DFT results

MACE-MPA-0 (machine-learned potential) gives Zr4FeCu3 (space group Pmmm) a lowest optical-branch frequency at the BZ center (negative for an imaginary mode) of -40.47 cm^-1.
HSE06 predicts that rhombohedral Ga2Au2HfMg2 (space group R-3m, No. 166) has a density of states within about 0.2 eV of the Fermi energy of 0.314 states/eV per atom.
LDA predicts that hexagonal MoV2Se6 (space group P-6m2, No. 187) has a magnetic moment per atom of 0.16 μ_B/atom.
N12 predicts that tetragonal GaMn4 (space group I4/m, No. 87) has a density of states within about 0.2 eV of the Fermi energy of 1.458 states/eV per atom.
r2SCAN gives trigonal MoTa3N2 (space group P3m1, No. 156) (-3% biaxial strain in the (0001) plane) a cell volume per atom of 12.8 Å³ per atom.
SevenNet-l3i5 (machine-learned potential) predicts that tetragonal GaAu2Sc3 (space group P4/mmm, No. 123) has a lowest optical-branch frequency at the BZ center (negative for an imaginary mode) of 43.52 cm^-1.
sX-LDA predicts that CuAgSc2S3Te (space group Cm) has a computed minimum direct energy gap of 1.918 eV.
B3LYP predicts that tetragonal Ag5FBr4 (space group I4/mmm, No. 139) has a computed minimum direct energy gap of 2.656 eV.
r²SCAN+D3(BJ) gives rhombohedral GaInSTe (space group R3m, No. 160) a formation energy from the elements of -0.57 eV/atom.
BEEF-vdW predicts that cubic GaCo2V (space group Pm-3m, No. 221) has a magnetic moment per atom of 0.50 μ_B/atom. In the lab, GaCo2V (L2_1, Fm-3m) shows a saturation moment per atom of 0.487 μB.
PBEsol gives K2LiScBr6 (space group I4/m) (-0.75% biaxial strain in the (001) plane) a strain energy of 0.467 meV atom⁻¹ and an avg. in-plane stress (+ = tension) of -0.262 GPa.
WC predicts that rhombohedral BiLaBa2O6 (space group R-3, No. 148) (remark: doubtful: it includes the strain energy of another functional's geometry) has a formation energy from the elements of -2.43 eV/atom.
TASK gives MnNbZn4 (space group F-43m) (on the lattice of TiNbZn4) a computed band gap of 0.00 eV.
DD-r²SCANH predicts that monoclinic C4H9PO4Se (space group Pc, No. 7) has a computed minimum direct energy gap of 7.119 eV.
PBEsol gives Sr2LaTaO6 (space group C2/m) (-1% biaxial strain in the (001) plane) a computed minimum direct energy gap of 3.831 eV.
EAM (force field) predicts that hcp Mg (space group P63/mmc, No. 194) (+1% biaxial strain in the (0001) plane) (remark: without LO-TO splitting) has a maximum zone-center phonon frequency (no LO-TO splitting) of 322 cm^-1. In experiments on unstrained Mg (hcp, P63/mmc), the highest zone-centre phonon is 7.23 THz, or 241 cm⁻¹ (290 K, Γ3+ mode, from force-constant fit to measured phonon data).
rSCAN predicts that trigonal WTaHf2S8 (space group P3m1, No. 156) (remark: doubtful: it includes the strain energy of another functional's geometry) has a formation energy from the elements of -1.30 eV/atom.
HSE06 gives tetragonal Sn2PbBa2O7 (space group I4/mmm, No. 139) (at 10 GPa) a computed minimum direct energy gap of 4.883 eV.
PBEsol gives tetragonal CuPdCr2 (space group P4/mmm, No. 123) a magnetic moment per atom of 0.00 μ_B/atom.
r2SCAN gives hexagonal Sn2InAu9 (space group P-6m2, No. 187) (remark: doubtful: it includes the strain energy of another functional's geometry) a formation energy from the elements of 0.04 eV/atom.
r2SCAN predicts that trigonal Hf2LiCl6 (space group P-31m, No. 162) (at 1.5 GPa) has a density of states within about 0.2 eV of the Fermi energy of 0.772 states/eV per atom.
r²SCAN+D3(BJ) gives ZrPt4S4Se6 (space group P3m1) a crystal density of 7.818 g/cm3, a ⟨dNN⟩ of 2.491 angstrom, a unit cell dimension a of 3.668 angstrom, a c-axis lattice parameter of 26.87 angstrom and a mean Zr-site bond distance (CN = 6) of 2.616 angstrom.
r2SCAN gives tetragonal GaNiSc2 (space group P4/mmm, No. 123) a cell volume per atom of 17.2 Å³ per atom.
EAM (force field) gives Ti2WCu6 (space group P6/mmm) a cell volume per atom of 13.8 Å³ per atom.
HSE06+D3 predicts that LiH3O2 (space group C2/m) (-0.75% biaxial strain in the (001) plane) has a computed band gap of 6.89 eV.
PBEsol+D4 predicts that Be2Zn5S7 (space group R3m) has a cell volume per atom of 17.5 Å³ per atom.
LAK predicts that tetragonal WGeO4 (space group P4/mmm, No. 123) (at 3 GPa) has a density of states within about 0.2 eV of the Fermi energy of 0.570 states/eV per atom.
SevenNet-0+D3(BJ) (machine-learned potential) gives tetragonal TiHfN2O (space group I4mm, No. 107) a C11 of 144.9 GPa, a C12 of 146.8 GPa, a C13 of 111.9 GPa, a C33 of 210.4 GPa and a C44 of 7.76 GPa.
r²SCAN+rVV10 gives trigonal In3Au3Ni3Pd (space group P3m1, No. 156) (-2.4% biaxial strain in the (0001) plane) a density of states within about 0.2 eV of the Fermi energy of 0.482 states/eV per atom.
MACE-MPA-0 (machine-learned potential) gives trigonal NbVTiN3 (space group P3m1, No. 156) a formation energy from the elements of -1.26 eV/atom.
HSE06 gives tetragonal ZnHg2PbTe4 (space group I-4, No. 82) a cell volume per atom of 36.6 Å³ per atom.
r2SCAN predicts that trigonal BiNi9Sb2O3 (space group P-3m1, No. 164) (+2.4% shear strain between [0001] and [1-100]) has a ⟨dNN⟩ of 2.138 angstrom, a minimum distance from Sb to its nearest neighbors of 2.743 angstrom and a d_max from Sb to its first coordination shell of 2.833 angstrom.